DFT results

PBEsol on HSE06 geometries gives a vanadium atom occupying an Al lattice site in aluminum nitride (charge 0, spin 1, about C3v symmetry, nucleus: V with 4 N at 1.96 to 2.01 Å, part of the defect and with the most spin) (remark: not checked against measurements) a quadrupole coupling constant e²qQ/h for ⁵¹V of 0.08 MHz.
r2SCAN on HSE06 geometries gives a complex of a F interstitial defect and a vanadium atom occupying a Si lattice site in 4H-silicon carbide (4H polytype, charge +1, spin 1/2, on the quasi-cubic site of Si, about C1 symmetry, nucleus: V with 1 F at 1.85 Å, 4 C at 1.91 to 2.14 Å and 3 Si at 2.52 to 2.57 Å, part of the defect and with the most spin) (remark: not checked against measurements; the sign means little, as η is near 1) a quadrupole coupling constant e²qQ/h for ⁵¹V of -4.12 MHz.
r2SCAN on HSE06 geometries predicts that a vanadium atom occupying a Ga lattice site in monoclinic gallium(III) oxide (charge 0, spin 1, on the Ga site with 6 O at a mean 2.00 Å, about Cs symmetry, nucleus: V with 6 O at 1.95 to 2.09 Å, part of the defect and with the most spin) (remark: not checked against measurements) has a quadrupole coupling constant e²qQ/h for ⁵¹V of 7.35 MHz.
PBEsol on HSE06 geometries gives a vanadium atom occupying a Ga lattice site in gallium(III) arsenide (charge 0, spin 1, about Td symmetry, nucleus: V with 4 As at 2.47 Å, part of the defect and with the most spin) (remark: not checked against measurements) a quadrupole coupling constant e²qQ/h for ⁵¹V of 0.00 MHz.